Calculated properties

formula; case; theory; remark; result
isolated neutral Cr–Y diatomic system; lowest state found, referenced to the free atoms; scalar-relativistic MP2; not checked against measurements; "pair interaction energy at an interatomic distance of 1.8 Å 0.298 eV; pair interaction energy at an interatomic distance of 2 Å 1.451 eV; pair interaction energy at an interatomic distance of 2.2 Å 0.753 eV"
isolated neutral Fe–Cu diatomic system; lowest state found, referenced to the free atoms; scalar-relativistic Hartree-Fock; not checked against measurements; "pair interaction energy at an interatomic distance of 0.6 Å 614.9 eV; pair interaction energy at an interatomic distance of 0.7 Å 347.3 eV; pair interaction energy at an interatomic distance of 0.8 Å 209.2 eV; pair interaction energy at an interatomic distance of 0.9 Å 131.3 eV; pair interaction energy at an interatomic distance of 1 Å 83.51 eV; pair interaction energy at an interatomic distance of 1.1 Å 53.58 eV"
isolated neutral O–Ag diatomic system; lowest state found, referenced to the free atoms; scalar-relativistic PBE0; not checked against measurements; "pair interaction energy at an interatomic distance of 0.5 Å 758.9 eV; pair interaction energy at an interatomic distance of 0.6 Å 412.2 eV; pair interaction energy at an interatomic distance of 0.7 Å 232.2 eV; pair interaction energy at an interatomic distance of 0.8 Å 136.4 eV; pair interaction energy at an interatomic distance of 0.9 Å 82.30 eV; pair interaction energy at an interatomic distance of 1 Å 50.03 eV"
isolated neutral F–Hf diatomic system; lowest state found, referenced to the free atoms; scalar-relativistic Hartree-Fock; not checked against measurements; "pair interaction energy at an interatomic distance of 0.5 Å 941.4 eV; pair interaction energy at an interatomic distance of 0.6 Å 513.0 eV; pair interaction energy at an interatomic distance of 0.7 Å 285.1 eV"
isolated neutral Ge–Zr diatomic system; lowest state found, referenced to the free atoms; scalar-relativistic PBE0; not checked against measurements; pair interaction energy at an interatomic distance of 2.2 Å -2.171 eV
isolated neutral Zn–Tc diatomic system; lowest state found, referenced to the free atoms; scalar-relativistic MP2; not checked against measurements; "pair interaction energy at an interatomic distance of 0.7 Å 585.0 eV; pair interaction energy at an interatomic distance of 0.8 Å 342.9 eV; pair interaction energy at an interatomic distance of 0.9 Å 210.9 eV; pair interaction energy at an interatomic distance of 1 Å 133.0 eV; pair interaction energy at an interatomic distance of 1.1 Å 84.81 eV; pair interaction energy at an interatomic distance of 1.2 Å 54.61 eV"
an isolated pair of neutral As and In atoms; lowest electronic state found, relative to the separate atoms; scalar-relativistic PBE0; not checked against measurements; "pair interaction energy at an interatomic distance of 0.3 Å 9802.0 eV; pair interaction energy at an interatomic distance of 0.35 Å 6599.9 eV; pair interaction energy at an interatomic distance of 0.4 Å 4664.9 eV; pair interaction energy at an interatomic distance of 0.45 Å 3305.0 eV; pair interaction energy at an interatomic distance of 0.5 Å 2358.1 eV; pair interaction energy at an interatomic distance of 0.6 Å 1301.7 eV"
isolated neutral Se–Rb diatomic system; lowest state found, referenced to the free atoms; scalar-relativistic MP2; not checked against measurements; "pair interaction energy at an interatomic distance of 0.8 Å 384.4 eV; pair interaction energy at an interatomic distance of 0.9 Å 248.0 eV; pair interaction energy at an interatomic distance of 1 Å 165.4 eV; pair interaction energy at an interatomic distance of 1.1 Å 111.4 eV; pair interaction energy at an interatomic distance of 1.2 Å 75.06 eV; pair interaction energy at an interatomic distance of 1.3 Å 50.62 eV"
an isolated pair of neutral He and Kr atoms; lowest electronic state found, relative to the separate atoms; scalar-relativistic MP2; the same calculation in r2SCAN missed its lab check on noble gases' repulsion below 80 eV; "pair interaction energy at an interatomic distance of 0.7 Å 72.95 eV; pair interaction energy at an interatomic distance of 0.8 Å 48.97 eV; pair interaction energy at an interatomic distance of 1 Å 25.66 eV; pair interaction energy at an interatomic distance of 1.1 Å 18.95 eV; pair interaction energy at an interatomic distance of 1.2 Å 13.99 eV; pair interaction energy at an interatomic distance of 1.3 Å 10.27 eV"
isolated neutral Zn–Nb diatomic system; lowest state found, referenced to the free atoms; scalar-relativistic PBE0; not checked against measurements; "pair interaction energy at an interatomic distance of 0.3 Å 7890.8 eV; pair interaction energy at an interatomic distance of 0.35 Å 5310.3 eV; pair interaction energy at an interatomic distance of 0.4 Å 3686.1 eV; pair interaction energy at an interatomic distance of 0.45 Å 2625.4 eV; pair interaction energy at an interatomic distance of 0.5 Å 1929.6 eV; pair interaction energy at an interatomic distance of 0.6 Å 1050.7 eV"
an isolated pair of neutral O and S atoms; lowest electronic state found, relative to the separate atoms; scalar-relativistic CCSD(T); not checked against measurements; "pair interaction energy at an interatomic distance of 0.1 Å 9596.5 eV; pair interaction energy at an interatomic distance of 0.125 Å 6743.3 eV; pair interaction energy at an interatomic distance of 0.15 Å 4989.6 eV; pair interaction energy at an interatomic distance of 0.2 Å 2992.0 eV; pair interaction energy at an interatomic distance of 0.25 Å 1904.8 eV; pair interaction energy at an interatomic distance of 0.3 Å 1260.3 eV"
isolated neutral Ar–Sc diatomic system; lowest state found, referenced to the free atoms; scalar-relativistic Hartree-Fock; not checked against measurements; "pair interaction energy at an interatomic distance of 1.8 Å 6.518 eV; pair interaction energy at an interatomic distance of 2 Å 3.370 eV; pair interaction energy at an interatomic distance of 2.2 Å 1.871 eV; pair interaction energy at an interatomic distance of 2.4 Å 1.158 eV; pair interaction energy at an interatomic distance of 2.6 Å 0.781 eV; pair interaction energy at an interatomic distance of 2.8 Å 0.559 eV"
an isolated pair of neutral Sb and Hf atoms; lowest electronic state found, relative to the separate atoms; scalar-relativistic r2SCAN; "not checked against measurements; lacks spin-orbit coupling, which matters here"; "pair interaction energy at an interatomic distance of 1.1 Å 183.3 eV; pair interaction energy at an interatomic distance of 1.2 Å 120.8 eV; pair interaction energy at an interatomic distance of 1.3 Å 79.97 eV; pair interaction energy at an interatomic distance of 1.4 Å 53.21 eV; pair interaction energy at an interatomic distance of 1.5 Å 35.29 eV; pair interaction energy at an interatomic distance of 1.6 Å 23.17 eV"
isolated neutral Li–Sc diatomic system; lowest state found, referenced to the free atoms; scalar-relativistic CCSD(T); not checked against measurements; "pair interaction energy at an interatomic distance of 1.3 Å 6.603 eV; pair interaction energy at an interatomic distance of 1.4 Å 4.702 eV; pair interaction energy at an interatomic distance of 1.5 Å 3.456 eV; pair interaction energy at an interatomic distance of 1.6 Å 2.598 eV; pair interaction energy at an interatomic distance of 1.8 Å 1.485 eV; pair interaction energy at an interatomic distance of 2 Å 0.789 eV"
an isolated pair of neutral Br and Ta atoms; lowest electronic state found, relative to the separate atoms; scalar-relativistic ωB97M-V; "not checked against measurements; lacks spin-orbit coupling, which matters here"; "pair interaction energy at an interatomic distance of 1.8 Å 2.732 eV; pair interaction energy at an interatomic distance of 2 Å -1.618 eV; pair interaction energy at an interatomic distance of 2.2 Å -3.205 eV"
an isolated pair of neutral Mn and Ir atoms; lowest electronic state found, relative to the separate atoms; scalar-relativistic Hartree-Fock; "not checked against measurements; lacks spin-orbit coupling, which matters here"; "pair interaction energy at an interatomic distance of 1.6 Å 11.95 eV; pair interaction energy at an interatomic distance of 1.8 Å 5.667 eV; pair interaction energy at an interatomic distance of 2 Å 2.281 eV"